r2SCAN meta-GGA predicts that V6AlSb in Pm-3 has a R at λ = 450 nm of 58 %, a R at λ = 550 nm of 59 %, a R at λ = 633 nm of 61 % and a R at λ = 650 nm of 61 %.
r2SCAN meta-GGA gives CaIrSn₂ in Cmcm a R at λ = 450 nm of 45 %, a R at λ = 550 nm of 47 %, a R at λ = 633 nm of 45 % and a R at λ = 650 nm of 45 %.
r2SCAN meta-GGA gives MgPt₅Au₂ in I4/mmm a R at λ = 450 nm of 64 %, a R at λ = 550 nm of 67 %, a R at λ = 633 nm of 69 % and a R at λ = 650 nm of 69 %.
r2SCAN meta-GGA gives YMgZn₁₇ in R3m a R at λ = 450 nm of 74 %, a R at λ = 550 nm of 71 %, a R at λ = 633 nm of 67 % and a R at λ = 650 nm of 66 %.